orthorhombic Au4La2O2Ti [Pnma] by r2SCAN+rVV10 -> net magnetic moment μ 0.00 μB per atom
AlB2-type HfB2 [P6/mmm] by DFT-r2SCAN -> net magnetic moment μ 0.00 μB per atom
triclinic F2NbTe [P-1] by r2SCAN+rVV10 -> net magnetic moment μ 0.00 μB per atom
orthorhombic CoCuO2Rb [Pbcn] by r2SCAN+U -> net magnetic moment μ 0.00 μB per atom
Li5NbO4 [P63/mmc] by DFT-r2SCAN -> net magnetic moment μ 0.00 μB per atom
Sc3RhO6 [Ia-3] by r2SCAN+rVV10 -> net magnetic moment μ 0.00 μB per atom
tetragonal B2GeSe5 [P-4m2] by r2SCAN+rVV10 -> net magnetic moment μ 0.00 μB per atom
trigonal BaSe4SnZn [P31] by DFT-r2SCAN -> net magnetic moment μ 0.00 μB per atom